Simulation summary

[rev-vdW-DF2] N adatom on the Ru(0001) surface with an initial NH areal density of 5.9 nm⁻², surface cell area 1.02 nm²: shortest N-Ru distance (adsorbate N, surface Ru) = 1.89 angstrom
[r2SCAN+rVV10] NO/RuAl(110), clean surface, molecular adsorption, coverage 1.00 nm⁻² (remark: at best metastable, as a reacted form is lower in r2SCAN+rVV10): shortest adsorbate–surface N–Ru distance = 1.76 angstrom, largest change in N–O bond distance upon adsorption = 0.013 angstrom